Crystal & Symmetry & System & Method & Remark & Result & measured \\
\hline
Sr2CuFeO3Se & P4/nmm & - & DFT-r2SCAN & - & formation energy -2.08 eV per atom & - \\
CsLiBr2 & P4/nmm & - & DFT-HSE06 & - & calculated band gap 5.40 eV & - \\
LiMnSiO4 & Imma & - & DFT-r2SCAN & - & volume 9.3 Å³ per atom & - \\
O4 Rh1 V1 & I41md & - & G₀W₀@r²SCAN, before the exciton & - & calculated band gap by G0W0, before the exciton 0.69 eV & - \\
Cr2GaC MAX phase & - & spin-unpolarized & DFT-r2SCAN & - & density 7.09 g/cm³; cohesive energy 4.37 eV/atom; states at Fermi level 0.693 per eV per atom & Cr2GaC (P63/mmc): density 6.81 g/cm³ (theoretical density from lattice parameters) \\
F2 H1 Na1 & R-3m & - & derived from diffusion Monte Carlo on cohesion (with LDA's fixed nodes, against r²SCAN+rVV10) & - & lowering of the cohesive energy by diffusion Monte Carlo 0.01 eV per atom & - \\
O6 Sc3 Y1 & C2/c & - & DFT-PBE & - & calculated band gap 4.18 eV & - \\
Br5 F1 Fe2 & C2/c & - & a study of an altermagnet's splitting in HSE06 (with r²SCAN+U+rVV10's k-mesh correction) & from a coarse k-mesh & mean altermagnetic splitting in HSE06 0.040 eV & - \\
KNiCrF6 & F-43m & - & r²SCAN+U fit to orders & - & magnon bandwidth by the fit to orders 61 meV; Curie-Weiss temperature by the fit to orders 134 K; spin-wave stiffness by the fit to orders 68 meV Å² & - \\
Mg3 Ni4 O8 & R-3m & - & DFT-r2SCAN & - & lead of parallel spins over the best other order -7 meV per magnetic atom & - \\
Al1 Li1 S4 Zn2 & I-4 & - & DFT-r2SCAN & - & calculated least direct gap 3.50 eV & - \\
Li7 N1 O2 & P63/mmc & - & DFT-r2SCAN & - & magnetic moment 0.00 μB per atom & - \\
EuAcO3 & Pnma & - & DFT-r2SCAN & - & formation energy -3.35 eV per atom & - \\
F6 Mg2 Pb1 & P4/mmm & - & DFT-HSE06 & - & formation energy -3.22 eV per atom & - \\
Au2Ga2Sb & P63/mmc & - & DFT-r2SCAN & - & magnetic moment 0.00 μB per atom & - \\
Cl4 K1 Mo1 & P-1 & - & r²SCAN+rVV10 & - & density 3.15 g/cm³; cohesive energy 3.65 eV/atom & - \\